Within DFT (PBEsol), Co2Fe3(001) surface (I4/mmm) (slab thickness = 14.1 Å) is found to have an average nearest-neighbor distance of 2.403 Å, a slab thickness between the outermost nuclei of 12.54 Å and a separation of the closest pair of atoms of 2.386 Å. AsPdY (Pnma) was studied in SevenNet-l3i5 (machine-learned potential), where its incompressibility equals 106 GPa.